Calculations on the second intermediate in the aqueous cleavage of the Ge-H bond of GeH(GeH3)(OH)-H (a cluster model of germanium) by OH⁻ (3 further explicit waters, etchant at 1 mol/L, associative path; at this point: with the bond broken and a new group on the center) with B3LYP-D4/C-PCM yield a Ge-H bond distance (bond to the leaving group) of 3.526 Å. With ωB97X-D3(BJ), we obtain for gaseous GeH2(SMe2)⁺ (doublet, cation of: (dimethyl sulfide)dihydridogermanium) a centre-to-ligand Ge–H distance of 1.533 Å, a Ge–S distance of 2.307 Å, a θ(H–Ge–H) of 117 ° and a H-Ge-S bond angle of 102 °. Calculations on gaseous GeHF2⁻ (singlet, anion of: difluorogermyl radical) with ωB97X-D3(BJ) yield a Ge–H distance of 1.635 Å, a centre-to-ligand Ge–F distance of 1.838 Å, a θ(F–Ge–F) of 96 ° and a F-Ge-H bond angle of 94 °. With B3LYP-D4/C-PCM, we obtain for the transition state in the aqueous cleavage of the Ge-H bond of GeH3-H by water (3 further explicit waters, in pure water, direct path with no adduct; at this point: Ge-O forms, Ge-H breaks and 4 H transfers) a Ge-H bond distance (bond to the leaving group) of 1.785 Å, an imaginary frequency (absolute value) of 420 cm-1, a d(Ge–O) of the forming bond of 2.060 Å and an angle between the forming bond and the leaving-group bond of 174 °. With ωB97X-D3(BJ), we obtain for gaseous GeH2(NMe2)2⁺ (doublet, cation of: bis(dimethylamino)germane) a centre-to-ligand Ge–H distance of 1.525 Å, a minimum Ge–N distance between central atom and ligand of 1.770 Å, a center-to-ligand d_max(Ge–N) of 2.002 Å, a θ(H–Ge–H) of 119 °, a minimum bond angle θ(H–Ge–N) of 99 ° and a maximum H–Ge–N valence angle of 115 °. With ωB97X-D3(BJ), we obtain for gaseous GeH2Br2 (name: dibromogermane) a centre-to-ligand Ge–H distance of 1.524 Å, a centre-to-ligand Ge–Br distance of 2.283 Å, a θ(Br–Ge–Br) of 108 °, a Br-Ge-H bond angle of 108 ° and a θ(H–Ge–H) of 115 °. Calculations on the transition state in the aqueous oxidation of the Ge-H bond of GeH(GeH3)2-H (a cluster model of germanium) by H2O2 (4 further explicit waters, etchant at 1 mol/L, one-step oxidation; at this point: Ge-O forms, H-O forms, Ge-H breaks, O-O breaks and 3 H transfers) with B3LYP-D4/C-PCM yield a Ge-H bond distance (bond to the leaving group) of 1.656 Å, an imaginary frequency (absolute value) of 843 cm-1, a d(Ge–O) of the forming bond of 2.974 Å and an angle between the forming bond and the leaving-group bond of 8 °. Calculations on gaseous GeH2Et⁻ (singlet, anion of: ethyldihydridogermanium) with ωB97X-D3(BJ) yield a centre-to-ligand Ge–H distance of 1.615 Å, a centre-to-ligand Ge–C distance of 2.043 Å, a C-Ge-H bond angle of 95 ° and a θ(H–Ge–H) of 94 °. With ωB97X-D3(BJ), we obtain for gaseous GeHMeCl2⁺ (doublet, cation of: dichloro(methyl)germane) a centre-to-ligand Ge–H distance of 1.515 Å, a Ge–C distance of 1.906 Å, a centre-to-ligand Ge–Cl distance of 2.208 Å, a C-Ge-Cl bond angle of 113 °, a C-Ge-H bond angle of 128 ° and a θ(Cl–Ge–Cl) of 73 °. With ωB97X-D3(BJ), we obtain for gaseous GeH2⁻ (doublet, anion of: germylene) a centre-to-ligand Ge–H distance of 1.615 Å and a θ(H–Ge–H) of 92 °. Calculations on the second transition state in the aqueous oxidation of the Ge-H bond of Ge(SiH3)F2-H (a cluster model of SiGe) by peracetic acid (3 further explicit waters, etchant at 1 mol/L, multistep oxidation; at this point: H-O forms, Ge-H breaks, O-O breaks and H transfer) with B3LYP-D4/C-PCM yield a Ge-H bond distance (bond to the leaving group) of 1.634 Å and an imaginary frequency (absolute value) of 807 cm-1. With ωB97X-D3(BJ), we obtain for gaseous GeH2(vinyl)⁺ (singlet, cation of: dihydrido(vinyl)germanium) a centre-to-ligand Ge–H distance of 1.518 Å, a centre-to-ligand Ge–C distance of 1.860 Å, a minimum bond angle θ(C–Ge–H) of 118 °, a maximum C–Ge–H valence angle of 123 ° and a θ(H–Ge–H) of 119 °. With B3LYP-D4/C-PCM, we obtain for the transition state in the aqueous cleavage of the Ge-H bond of GeH(GeH3)2-H (a cluster model of germanium) by F⁻ (6 further explicit waters, etchant at 1 mol/L, direct path with no adduct; at this point: Ge-F forms, Ge-H breaks and H transfer) a Ge-H bond distance (bond to the leaving group) of 2.113 Å, an imaginary frequency (absolute value) of 579 cm-1, a d(Ge–F) of the forming bond of 1.928 Å and an angle between the forming bond and the leaving-group bond of 177 °. Calculations on the second intermediate in the aqueous oxidation of the Ge-H bond of GeF3-H by H2O2 (3 further explicit waters, etchant at 1 mol/L, multistep oxidation; at this point: adduct) with B3LYP-D4/C-PCM yield a Ge-H bond distance (bond to the leaving group) of 1.528 Å. Calculations on gaseous GeH2 (name: germylene) with ωB97X-D3(BJ) yield a centre-to-ligand Ge–H distance of 1.587 Å and a θ(H–Ge–H) of 92 °. Calculations on gaseous GeH2(OMe)⁻ (singlet, anion of: dihydrido(methoxo)germanium) with ωB97X-D3(BJ) yield a centre-to-ligand Ge–H distance of 1.628 Å, a Ge–O distance of 1.888 Å, a θ(H–Ge–H) of 92 ° and a H-Ge-O bond angle of 96 °. With B3LYP-D4/C-PCM, we obtain for the transition state in the aqueous cleavage of the Ge-H bond of GeH(GeH3)(OH)-H (a cluster model of germanium) by water (3 further explicit waters, in pure water, direct path with no adduct; at this point: Ge-O forms, Ge-H breaks and 3 H transfers) a Ge-H bond distance (bond to the leaving group) of 1.796 Å, an imaginary frequency (absolute value) of 777 cm-1, a d(Ge–O) of the forming bond of 1.868 Å and an angle between the forming bond and the leaving-group bond of 84 °. With B3LYP-D4/C-PCM, we obtain for the third transition state in the aqueous cleavage of the Ge-H bond of GeH(SiH3)(OH)-H (a cluster model of SiGe) by F⁻ (3 further explicit waters, etchant at 1 mol/L, associative path; at this point: H transfer) a Ge-H bond distance (bond to the leaving group) of 3.418 Å and an imaginary frequency (absolute value) of 1254 cm-1. Calculations on the transition state in the aqueous cleavage of the Ge-H bond of GeH2(SiH3)-H (a cluster model of SiGe) by F⁻ (3 further explicit waters, etchant at 1 mol/L, direct path with no adduct; at this point: Ge-F forms, Ge-H breaks and H transfer) with B3LYP-D4/C-PCM yield a Ge-H bond distance (bond to the leaving group) of 2.185 Å, an imaginary frequency (absolute value) of 477 cm-1, a d(Ge–F) of the forming bond of 1.893 Å and an angle between the forming bond and the leaving-group bond of 177 °. Calculations on the transition state in the aqueous cleavage of the Ge-H bond of GeH(GeH3)2-H (a cluster model of germanium) by HCl (3 further explicit waters, etchant at 1 mol/L, its parts already together, direct path with no adduct; at this point: Ge-Cl forms, Ge-H breaks and 2 H transfers) with B3LYP-D4/C-PCM yield a Ge-H bond distance (bond to the leaving group) of 1.787 Å, an imaginary frequency (absolute value) of 766 cm-1, a d(Ge–Cl) of the forming bond of 2.717 Å and an angle between the forming bond and the leaving-group bond of 177 °. Calculations on the second transition state in the aqueous cleavage of the Ge-H bond of Ge(GeH3)2(OH)-H (a cluster model of germanium) by F⁻ (3 further explicit waters, etchant at 1 mol/L, direct path with no adduct; at this point: H transfer) with B3LYP-D4/C-PCM yield a Ge-H bond distance (bond to the leaving group) of 3.357 Å and an imaginary frequency (absolute value) of 1260 cm-1. With B3LYP-D4/C-PCM, we obtain for the transition state in the aqueous cleavage of the Ge-H bond of Ge(GeH3)2(OH)-H (a cluster model of germanium) by water (3 further explicit waters, in pure water, direct path with no adduct; at this point: Ge-O forms, Ge-H breaks and 3 H transfers) a Ge-H bond distance (bond to the leaving group) of 1.800 Å, an imaginary frequency (absolute value) of 620 cm-1, a d(Ge–O) of the forming bond of 1.877 Å and an angle between the forming bond and the leaving-group bond of 83 °. Calculations on the second transition state in the aqueous cleavage of the Ge-H bond of Ge(GeH3)F2-H (a cluster model of germanium) by HF2⁻ (3 further explicit waters, etchant at 1 mol/L, associative path; at this point: Ge-F forms and 2 H transfers) with B3LYP-D4/C-PCM yield a Ge-H bond distance (bond to the leaving group) of 1.538 Å, an imaginary frequency (absolute value) of 486 cm-1, a d(Ge–F) of the forming bond of 2.070 Å and an angle between the forming bond and the leaving-group bond of 85 °. With ωB97X-D3(BJ), we obtain for gaseous GeH2Cl (name: chlorogermyl radical) a centre-to-ligand Ge–H distance of 1.541 Å, a Ge–Cl distance of 2.152 Å, a Cl-Ge-H bond angle of 107 ° and a θ(H–Ge–H) of 112 °. Calculations on gaseous GeH3(SiH3) (name: (silyl)germane) with ωB97X-D3(BJ) yield a centre-to-ligand Ge–H distance of 1.535 Å, a Ge–Si distance of 2.365 Å, a θ(H–Ge–H) of 108 ° and a H-Ge-Si bond angle of 111 °. With ωB97X-D3(BJ), we obtain for gaseous GeH(GeH3)⁻ (doublet, anion of: (germyl)hydridogermanium) a centre-to-ligand Ge–H distance of 1.609 Å, a r(Ge-Ge) of 2.461 Å and a Ge-Ge-H angle (at the central atom) of 90 degrees. Calculations on gaseous GeHMe2Cl⁻ (doublet, anion of: chlorodimethylgermane) with ωB97X-D3(BJ) (remark: the ion is at best metastable) yield a centre-to-ligand Ge–H distance of 1.623 Å, a centre-to-ligand Ge–C distance of 1.983 Å, a Ge–Cl distance of 2.748 Å, a θ(C–Ge–C) of 106 °, a minimum bond angle θ(C–Ge–Cl) of 91 ° and a maximum C–Ge–Cl valence angle of 92 °. With B3LYP-D4/C-PCM, we obtain for the intermediate in the aqueous cleavage of the Ge-H bond of Ge(GeH3)2F-H (a cluster model of germanium) by HF2⁻ (3 further explicit waters, etchant at 1 mol/L, associative path; at this point: adduct) a Ge-H bond distance (bond to the leaving group) of 1.536 Å. Calculations on the first intermediate in the aqueous cleavage of the Ge-H bond of GeH(GeH3)2-H (a cluster model of germanium) by OH⁻ (2 further explicit waters, etchant at 1 mol/L, associative path; at this point: adduct) with B3LYP-D4/C-PCM yield a Ge-H bond distance (bond to the leaving group) of 1.540 Å, a Ge-O bond length (entering group) of 1.949 Å and a ∠(new bond, bond to LG) of 98 °. Calculations on the transition state in the aqueous cleavage of the Ge-H bond of GeH(GeH3)2-H (a cluster model of germanium) by water (helped by HF) (3 further explicit waters, etchant at 1 mol/L, direct path with no adduct; at this point: Ge-O forms, Ge-H breaks and H transfer) with B3LYP-D4/C-PCM yield a Ge-H bond distance (bond to the leaving group) of 1.995 Å, an imaginary frequency (absolute value) of 392 cm-1, a d(Ge–O) of the forming bond of 2.179 Å and an angle between the forming bond and the leaving-group bond of 171 °. With B3LYP-D4/C-PCM, we obtain for the intermediate in the aqueous cleavage of the Ge-H bond of Ge(SiH3)2F-H (a cluster model of SiGe) by OH⁻ (3 further explicit waters, etchant at 1 mol/L, associative path; at this point: adduct) a Ge-H bond distance (bond to the leaving group) of 1.536 Å, a Ge-O bond length (entering group) of 1.922 Å and a ∠(new bond, bond to LG) of 94 °. Calculations on gaseous GeHCl2⁻ (singlet, anion of: dichlorogermyl radical) with ωB97X-D3(BJ) yield a Ge–H distance of 1.602 Å, a centre-to-ligand Ge–Cl distance of 2.316 Å, a θ(Cl–Ge–Cl) of 99 °, a minimum bond angle θ(Cl–Ge–H) of 92 ° and a maximum Cl–Ge–H valence angle of 93 °.